Computed values

Compound & Symmetry & System & Method & Remark & Result \\
\hline
polar orthorhombic (Pca21) ZrO2 with Ga on 6.25% of the cation sites and compensating vacancies on 1.56% of the O sites & - & (001) film at 0% biaxial strain, one quasi-random Zr30Ga2O63 cell, uniform polarization reversal with oxygen crossing the cation planes, through Pbcm & LDA & not checked against measurements & activation barrier for ferroelectric switching 125.3 meV per formula unit; energy of the polarization-reversed state with respect to the starting state, for a fixed dopant arrangement 9.8 meV per formula unit; spontaneous polarization P_s (half the switched charge along c) 71.2 μC/cm² \\
wurtzite gallium(III) nitride & P63mc, hexagonal & Mn_Ga–N_i, charge 0, spin 5/2, about C1 symmetry, nucleus: Ga with 4 N at 1.91 to 1.98 Å, 3.36 Å from the atom with the most spin & r2SCAN on HSE06 geometries & a state with opposed spins is lower; not HSE06's ground state & ⁶⁹Ga quadrupolar coupling constant C_Q 38.8 MHz; spin-up minus spin-down electron count in the atom's Voronoi cell 0.034 electrons \\
HI* → H* + I* on F-precovered Ru(0001) (11.8 F/nm²) & - & simulation cell of 1.02 nm² in the surface plane & RPBE//rev-vdW-DF2 & - & E_a,rev (from separately adsorbed products) 1.49 eV \\
amorphous In-Zn oxide (In:Zn = 1:5) & - & Zn atom (neighbours O at 1.88, 1.93 and 2.02 Å; nearest metal In at 2.79 Å; 2.87 Å from the defect) at an O vacancy holding one H (charge 0; as H on metal; the missing O was bonded to 2 In and 1 Zn; nearest metals Zn at 2.0 Å, In at 2.1 Å, In at 2.6 Å, Zn at 2.8 Å and Zn at 3.0 Å) & r2SCAN & a learned potential made the glass; it may ionize in a larger cell; this form is never the stable one in HSE06 & spin-up minus spin-down s-electron count in the atomic PAW sphere 0.045 electrons; α minus β p-electron population in the atom's PAW sphere 0.056 electrons; d-orbital spin population in the atom's PAW sphere 0.010 electrons \\
HfZrO4 (HZO) & P21, monoclinic & K_i, chemically ordered alloy & DD-RSH-CAM & a lower state may be missing; the carriers may be the host's own; a further charge may be stable; this method missed its lab check & highest stable charge q 1 e; minimum stable charge q_min 0.00 e \\
a-In-Ga-O (cation ratio In:Ga = 2:1) & - & O atom (bonded to 3 In and 1 Ga at 2.10 to 2.24 Å), undefected host, quenched structure no. 5 & LAK on r2SCAN geometries & such values missed their lab check; a learned potential made the glass & ¹⁷O quadrupolar coupling constant C_Q 2.55 MHz \\
gaseous Ni(O2CH)2 & - & name: bis(formato)nickel & binary-encounter-Bethe (BEB) theory on G0W0 levels//ωB97X-D3(BJ) & not checked against measurements; a ground state's spin is unsure & total EI cross section (12 eV) 0.0657 Å²; total EI cross section (15 eV) 0.958 Å²; total EI cross section (20 eV) 3.08 Å²; total EI cross section (30 eV) 6.87 Å²; total EI cross section (50 eV) 10.8 Å²; total EI cross section (70 eV) 12.4 Å² \\
bimolecular gas-phase exchange VCl4 + Si2H6 → VHCl3 + SiH3SiH2Cl & - & - & transition-state theory with Eckart tunneling on PW6B95-D3(BJ)//ωB97X-D3(BJ) & not checked against measurements & log₁₀ of the rate coefficient in cm³ molecule⁻¹ s⁻¹ at 100 °C in the high-pressure limit -27.4; log₁₀ of the rate coefficient in cm³ molecule⁻¹ s⁻¹ at 200 °C in the high-pressure limit -24.5; log₁₀ of the rate coefficient in cm³ molecule⁻¹ s⁻¹ at 300 °C in the high-pressure limit -22.6; log₁₀ of the rate coefficient in cm³ molecule⁻¹ s⁻¹ at 400 °C in the high-pressure limit -21.2 \\
the gas-phase abstraction Ru(chd)(CO)3 + Br → Ru(cyclo[CH2CHCHCHCHCH])(CO)3 + HBr & - & chd: 1,3-cyclohexadiene & PW6B95-D3(BJ)//ωB97X-D3(BJ) & the same calculation in ωB97M-V missed its lab check on transition metals' reaction enthalpies & heat of reaction ΔH at 298 K -6.7 kJ/mol \\
hexagonal germania & - & diffusion of interstitial vanadium, path: the lowest for long-range travel along one line, charge +2 & HSE06 & a rival form or path lies close; the supercell may bias an open shell's anisotropy; not checked against measurements & lowest eigenvalue of the saddle-point elastic dipole tensor relative to the orientation-averaged ground state (positive for lattice expansion) -1.4 eV; middle eigenvalue of ΔP = P_saddle − ⟨P_ground state⟩, with ⟨ ⟩ the average over orientations (positive for lattice expansion) -0.3 eV; highest principal value of the activation elastic dipole tensor (saddle point minus orientation-averaged ground state, positive for expansion) 3.3 eV \\
monoclinic HfO2 & P21/c & Ca on Hf's site next to S on O's site, in its lowest form at each charge & r2SCAN & not checked against measurements & lowest eigenvalue of the elastic dipole tensor in charge state 0 (positive for lattice expansion) 13.8 eV; intermediate eigenvalue of the elastic dipole tensor in charge state 0 (positive for lattice expansion) 18.7 eV; maximum eigenvalue of the elastic dipole tensor P_ij for q = 0 (positive = expansive) 31.5 eV \\
Ir (iridium) & Fm-3m, cubic & (111) cleavage with Cr replacing Ir atoms at the fracture plane, 3.91 Cr atoms/nm² (1 per 4 primitive surface cells), charge-neutral supercell, cleaved between atomic layers 2.22 Å apart & r2SCAN & r2SCAN probably overstates the clean faces' magnetism & largest site magnetic moment with the two halves moved rigidly far apart 2.87 μB \\